When VW4B3 [P4/mbm] is calculated with DFT-r2SCAN, the adhesion work on the Cu(001) surface (r2SCAN meta-GGA) is 4.14 J/m2 and the r2SCAN wetting ratio with Cu(001) is 1.18.